Computed values

rev-vdW-DF2 predicts that the reaction Ti(N(CH3)2)2Cl2* → Ti(N(CH3)2)2Cl* + Cl* on Si-terminated C54-TiSi2(111) has a Ti-Cl distance in the transition state (breaking bond) of 3.30 Å, a magnitude of the transition state's imaginary frequency (rigid slab) of 92 cm-1, a net Bader charge on the adsorbate in the transition state of -1.22 e and a zero-point correction to the forward barrier of -0.04 eV.
rev-vdW-DF2 gives the reaction Ti(N(CH3)2)2Cl* → Ti(N(CH3)2)2* + Cl* on N/Ti-terminated TiN(100) a Ti-Cl distance in the transition state (breaking bond) of 3.46 Å, a magnitude of the transition state's imaginary frequency (rigid slab) of 84 cm-1, a net Bader charge on the adsorbate in the transition state of -0.52 e and a zero-point correction to the forward barrier of -0.03 eV.
rev-vdW-DF2 gives the formation of Ti(N(CH3)2)2Cl* and Al(C2H5)2Cl* from Ti(N(CH3)2)2Cl2* and Al(C2H5)2* on the Al termination of γ-TiAl(110) (remark: a reactant or product has no intact minimum) a Ti-Cl distance in the transition state (breaking bond) of 3.45 Å, a Cl-Al distance in the transition state (forming bond) of 3.89 Å, a magnitude of the transition state's imaginary frequency (rigid slab) of 78 cm-1 and a net Bader charge on the adsorbate in the transition state of -2.47 e.
rev-vdW-DF2 predicts that the reaction Ti(N(CH3)2)2Cl2* + H* → Ti(N(CH3)2)2Cl* + HCl* on Al-terminated Al3Ti(110) has a Ti-Cl distance in the transition state (breaking bond) of 3.48 Å, a Cl-H distance in the transition state (forming bond) of 1.43 Å, a magnitude of the transition state's imaginary frequency (rigid slab) of 96 cm-1, a net Bader charge on the adsorbate in the transition state of -1.37 e and a zero-point correction to the forward barrier of -0.06 eV.
rev-vdW-DF2 predicts that the reaction TiCpCl* → Ti(Cp)* + Cl* on Si-terminated TiSi(210) (axes b < c < a) has a Ti-Cl distance in the transition state (breaking bond) of 3.59 Å, a magnitude of the transition state's imaginary frequency (rigid slab) of 53 cm-1, a net Bader charge on the adsorbate in the transition state of 0.06 e and a zero-point correction to the forward barrier of -0.03 eV.